Simulation summary

Within HSE, SnGe4C (Cm) (uniaxial strain ∥ [001]: -0.5%) is found to have a N(E) within ~0.2 eV of E_F of 0.061 states/eV per atom.
TlKS (Pnma) was studied in PET-OMat-S+D3(BJ) (machine-learned potential), where its Hill shear modulus equals 7.48 GPa, its Hill-averaged Young's modulus equals 19.14 GPa, its VRH Poisson's ratio equals 0.280, its longitudinal sound velocity v_l (polycrystalline) equals 2.164 km/s, its v_t (polycrystal) equals 1.197 km/s and its θ_D from elastic constants equals 128.9 K.
Within GGA-PBEsol, Hg3Cu7 (C2/m) (+3% uniaxial strain along [001], other dimensions held) (remark: doubtful) is found to have a strain energy per atom of 6.205 meV atom⁻¹.
Within GGA-PBEsol, MnOs6Ga6 (Immm) (remark: doubtful: it relaxed to a cell whose proportions differ from the given one's by over 8%) is found to have a volume per atom of 15.5 Å³ per atom.
Within HSE06+BSE, Kr (Fm-3m) (at 8 GPa) is found to have a RI at 589 nm (incl. excitons) of 1.761. In experiments on Kr (solid, Fm-3m) at ambient pressure, the refractive index is 1.346 (at 546.1 nm, solid at the triple point).
Within HSE, Ba2Li2STeF2 (P4mm) is found to have a heat of formation of -2.56 eV/atom.
C4H3Cl2NS (P2_1/c) was studied in RS-DDH, where its calculated lowest direct bandgap equals 5.829 eV.
Within vdW-DF2, sylvite (KCl) is found to have a VRH Poisson's ratio of 0.278, a longitudinal sound velocity v_l (polycrystalline) of 4.459 km/s, a v_t (polycrystal) of 2.474 km/s and a θ_D from elastic constants of 259.5 K. In the lab, it shows a Poisson's ratio of 0.273 (rock salt, single crystal, 298 K, Hill average of single-crystal elastic constants, ultrasonic pulse), a longitudinal speed of sound of 3.88 km/s (sylvite, isotropic polycrystal average), a transverse speed of sound of 2.18 km/s (sylvite, isotropic polycrystalline average) and a Debye temperature of 230 K (approximate).
Within LDA, ordered Cd0.2Zn0.8O (Immm) (uniaxial strain ∥ [010]: +3%) is found to have a volume per atom of 10.2 Å³ per atom.
Within MEAM (force field), TiNi5 (Cmmm) is found to have a lowest Γ-point phonon frequency excluding acoustic modes (imaginary reported as negative) of 150.7 cm-1.
Within LDA, CaPbC2O6 (R-3) is found to have a lowest photon energy hν with α ≥ 10 μm⁻¹ of 4.234 eV, a reflectance R at λ = 589 nm of 11.14 %, a real part of the complex refractive index at 589 nm of 2.002, an extinction coefficient κ (λ = 589 nm) of 0.000, a real part of the complex refractive index at 193 nm of 2.167 and an extinction coefficient κ (λ = 193 nm) of 0.889.
Within r2SCAN+rVV10, Mo2VReTe8 (Imm2) (biaxially strained by -2% in the (010) plane) is found to have an a-axis lattice constant of 3.463 Å, a lattice constant b of 28.59 Å, a c of 6.013 Å, a D_calc of 8.089 g/cc, a mean distance to the closest neighbouring atom of 2.687 Å and a shortest Re–neighbor distance in the first coordination shell of 2.672 Å.
Within LAK, In4GaAs4Bi (R3m) is found to have a calculated bandgap of 0.00 eV.
Within GGA-PBEsol, Ti2Cu2Co2ZnAl (P-4m2) (remark: without LO-TO splitting) is found to have a highest phonon wavenumber at q = 0 (without LO–TO splitting) of 335 cm-1.
Fe4Pt3Mn (Pmmm) was studied in GGA-PBEsol, where its longitudinal sound velocity v_l (polycrystalline) equals 4.487 km/s, its v_t (polycrystal) equals 2.307 km/s and its θ_D from elastic constants equals 326.1 K.
Within r²SCAN, Au2CdGeSe2Te2 (Fmm2) is found to have a heat of formation of -0.18 eV/atom.